[hybrid DFT (HSE06)] CoPd3Ni4 (I4/mmm): average volume per atom = 13.2 Å³ per atom